PBE predicts that BaSrFeBiSe₆ (F-43m) (P = 0.5 GPa) has a lattice constant a of 10.42 Å, a density of 5.653 g/cm³, a mean distance to the nearest neighbour of 2.716 Å, a shortest distance from Bi to its first shell of neighbours of 2.782 Å, a longest distance from Bi to its first shell of neighbours of 2.782 Å and a change in volume of -1.167 %.